Computed values

Calculations on MgScGe (space group #189) with DFT-r2SCAN yield an E_form of -0.58 eV/atom. With DFT-r2SCAN, we obtain for CaBeSi (space group P63/mmc) a G-modulus of 57.6 GPa and a Young's modulus of 134 GPa. Calculations on Fe8Gd8Br3 (space group #156) with r²SCAN+rVV10 yield a volume of 22.8 A^3/atom. Calculations on AgAl5S8 (space group R-3m) with DFT-r2SCAN yield an E_form of -1.05 eV/atom.